V7SiO20 in P-1, (100) surface, on: anion by r²SCAN+U => adsorption energy of CH3 on an anion -1.40 eV